La2Pd4Ga3Si (space group C222) by GGA-PBEsol → density of electronic states g(E) within roughly 0.4 eV on either side of the Fermi level 0.599 states/eV per atom
tetragonal VCo3Si5 (space group I-4m2), point defect Pd(Co) (next to 8 Si), 1 out of 12 by LDA → density of electronic states g(E) within roughly 0.4 eV on either side of the Fermi level 0.316 states/eV per atom
hexagonal ScGaAl (space group P-6m2) by LDA → density of electronic states g(E) within roughly 0.4 eV on either side of the Fermi level 0.382 states/eV per atom
Ag3CuAl2 (space group P3m1), Ga substituting for Al (site 2 of 2), 1 in 8 by r2SCAN+SOC → density of electronic states g(E) within roughly 0.4 eV on either side of the Fermi level 0.275 states/eV per atom
trigonal HfZrTa2Te8 (space group P-3m1) by HISS → density of electronic states g(E) within roughly 0.4 eV on either side of the Fermi level 0.340 states/eV per atom
C14 TaCo2 (space group P63/mmc) by GGA-PBEsol → density of electronic states g(E) within roughly 0.4 eV on either side of the Fermi level 1.413 states/eV per atom, largest atomic spin magnetic moment 0.000 μ_B
hexagonal Hf6GaSb2 (space group P-62m), point defect Pb(Sb), 1 out of 6 by GGA-PBEsol → density of electronic states g(E) within roughly 0.4 eV on either side of the Fermi level 0.403 states/eV per atom
orthorhombic Ti2PtPd (space group Cmmm), point defect v(Ti) (q = 0), cell size N_atoms = 32 by GGA-PBEsol → density of electronic states g(E) within roughly 0.4 eV on either side of the Fermi level 1.078 states/eV per atom
monoclinic TaMo3Se4Te4 (space group Cm), point defect v(Mo) (q = 0) (site 1 of 3), cell size N_atoms = 24 by HISS → density of electronic states g(E) within roughly 0.4 eV on either side of the Fermi level 0.223 states/eV per atom
AlB2-type ScB2, point defect F(B), 1 out of 16 by mBEEF → density of electronic states g(E) within roughly 0.4 eV on either side of the Fermi level 0.266 states/eV per atom
triclinic Ti2Sn2SSe7 (space group P1), point defect v(Sn) (q = 0) (next to 6 Se), cell size N_atoms = 36 by mBEEF (remark: doubtful: the average over energy may be far from the value at the Fermi level itself, and can even change the other way) → density of electronic states g(E) within roughly 0.4 eV on either side of the Fermi level 0.187 states/eV per atom
RuCo2Al3 (space group P4/mmm) by HSE → density of electronic states g(E) within roughly 0.4 eV on either side of the Fermi level 0.233 states/eV per atom
cubic TaCo4Cu (space group F-43m) by HSE (remark: doubtful: the run may have ended in a false, metastable or unconverged electronic or spin state) → density of electronic states g(E) within roughly 0.4 eV on either side of the Fermi level 0.496 states/eV per atom, spin polarization P close to the Fermi level -34.04 %, largest atomic spin magnetic moment 1.936 μ_B
tetragonal Pd5AuCu2 (space group I4/mmm), point defect N(i) (q = 0), cell size N_atoms = 32 by LDA → density of electronic states g(E) within roughly 0.4 eV on either side of the Fermi level 0.856 states/eV per atom
In6As5Sb (space group P-1), S substituting for As (site 2 of 3), 1 in 10 by r²SCAN → density of electronic states g(E) within roughly 0.4 eV on either side of the Fermi level 0.400 states/eV per atom
TaW2S4Se2 (space group Cm), neutral S vacancy (site 2 of 4), 27-atom cell by LDA → density of electronic states g(E) within roughly 0.4 eV on either side of the Fermi level 0.362 states/eV per atom